formula & space group & system & method & remark & result \\
\hline
AlN & - & B_Al–Zr_Al, charge -1, spin 1, about Cs symmetry, nucleus: Zr with 5 N at 2.13 to 2.60 Å, part of the defect and with the most spin & DD-PBE0 on HSE06 geometries & hardly checked against measurements for such a metal; sensitive to the k-mesh; much of the isotropic part may be the PAW potential's error; the isotropic part is numerically unsure by about 3 MHz; the orbital term is left out, and may be large; the isotropic part lacks core polarization & ⁹¹Zr Fermi contact term A_iso 14.2 MHz \\
non-crystalline HfO2 on top of a single MoS2 monolayer & - & O atom (bonded to 3 Hf at 2.02 to 2.25 Å; 1.9 Å from the defect's centre; 4.9 Å into the amorphous HfO2 from the interface) at an O vacancy (charge +2; 5.1 Å into the amorphous HfO2 from the interface) in a stack & HSE06 ΔSCF on HSE06+D3(BJ) geometries & atoms' shifts narrowly missed their lab check; one small model of the interface; includes a wider rearrangement of the stack & O 1s core-level shift relative to the same atom in the defect-free structure 0.64 eV \\
Si & - & Al_Si–Se_Si, μ_tot(q = +1) = 0 μB, μ_tot(q = 0) = 1 μB & HISS & this method missed its lab check & transition level ε(+/0) measured from the VBM 1.21 eV; transition level ε(+/0) measured down from the CBM 0.21 eV \\
dimerized Ge(100)-(2×1) slab with one Ge–OH and one Ge–H bond per dimer (all Ge–OH on the same side of the row) & - & band of the antisymmetric N-C stretch of CH3 bonded to N (3 modes per cell) at the reacting site after the step O-H* + Hf(NMe2)4 → O-Hf(NMe2)3* + HNMe2, cell area 1.3 nm² & r²SCAN+rVV10 & the product may have lower forms & average length of the stretching bonds 1.450 angstrom; Cartesian spring constant between the bonded atoms along the internuclear axis 20.4 eV/Å² \\
diffusion of the Ni vacancy along the coincidence interface of NiAl(110) with O-terminated α-quartz SiO2(0001) & - & matched at 15:8 surface cells, rotated by 30°, SiO2 strained by 2.9% and 0.8% & DFT (PBEsol) & the same calculation in r2SCAN missed its lab check; an idealized interface & [001] migration barrier 1.72 eV; [1-10] migration barrier 2.11 eV; migration barrier along the easiest direction, referenced to bulk -0.92 eV; migration barrier in the easiest direction minus the bulk's, plus the segregation energy -1.93 eV \\
BP & F-43m & cleavage on the (111) plane, cut between atomic planes 1.96 Å apart, with B outermost on one side and P on the other & DFT (r2SCAN) & - & traction at a rigid opening displacement of 0.15 Å 24.2 GPa; traction at a rigid opening displacement of 0.3 Å 35.1 GPa; traction at a rigid opening displacement of 0.45 Å 39.0 GPa; traction at a rigid opening displacement of 0.53 Å 39.4 GPa; traction at a rigid opening displacement of 0.6 Å 39.2 GPa; traction at a rigid opening displacement of 0.8 Å 36.6 GPa \\
hydroxylated α-Al2O3(0001) (15.3 bridging OH/nm²) & - & band of the Mo-Cl stretch of Cl bonded to Mo (3 modes per cell) at the reacting site after the step O-H* + MoCl5 → O-MoCl4* + HCl, cell area 1.4 nm² & DFT (PBEsol) & the product may have lower forms & average length of the stretching bonds 2.323 angstrom \\
tetragonal PbTiO3 & - & C_O, 2c site, 2-fold coordinated by titanium, average site–Ti distance 1.97 Å & r²SCAN with HSE06 band edges & an unsure finite-size correction; the host's gap is unsure & transition level ε(6+/4+) measured from the VBM 1.16 eV; transition level ε(6+/4+) measured down from the CBM 1.90 eV \\
arsenic occupying an indium lattice site near the interface of HfO2 on In-terminated InAs(001) & - & 3.5 Å into the InAs from interface 2, the lower cation-terminated (001) face of InAs against HfO2, at a site bonded to 4 As & hybrid DFT (HSE06) & one site in one model; shallow levels aren't counted & stable charge state for E_F from E_V to E_C in InAs 2 e \\
zinc blende AlN doped with 25% Y on the cation sites & - & fully relaxed Al36Y12N48 supercell, one special quasi-random structure & DFT (r2SCAN) & not checked against measurements & total energy difference with respect to the wurtzite phase -65.1 meV per formula unit \\
Ti substituting for Si at the coincidence interface of Si-terminated CoSi2(111) with Ti(0001) & - & one solute atom per 0.86 nm², matched at 7:12 surface cells, rotated by 10.9°, Ti strained by -2.2% and -2.2% & RPBE & not checked against measurements; an idealized interface, with no sites tried inside the Ti; the partner has distorted; the interface was relaxed in a higher electronic state & ΔE_seg for the lowest-energy segregation site, bulk CoSi2 substitutional reference (negative = attractive) -0.30 eV \\
reaction Ru(acac)2(CO)2* → Ru(acac)2(CO)* + CO* on Ru(10-15) precovered with 4.1 CH3 per nm² & - & 1.69 nm² cell, acac: acetylacetonate & RPBE//rev-vdW-DF2 & the reactant is unbound in this method, so this means little & activation energy from the adsorbed reactant 0.02 eV \\